Simulation summary

We ran r2SCAN (Freysoldt) on vacancy on a fourfold site with Sn and Mg neighbors in polar-phase HfO<sub>2</sub> for Δμ(O) = −3 eV and found that its thermal trap depth (1st electron) is 2.20 eV, its relaxation energy of the first added electron is 1.40 eV, its optical trap energy of the first electron is 3.60 eV and its binding energy E<sub>b</sub> is 1.62 eV.